Calculated properties

According to LDA, a (100) slab of ordered PtGe0.5Si0.5 in #51 (5.0-Å-thick slab) (remark: doubtful: it includes the strain energy of another functional's geometry) has a surface energy per unit area of 1.11 J/m^2.
According to LAK, a (11-20) slab of Ca1 Mg1 Te2 in #156 (4.7-Å-thick slab) (remark: doubtful: it includes the strain energy of another functional's geometry) has a surface energy per unit area of 0.22 J/m^2.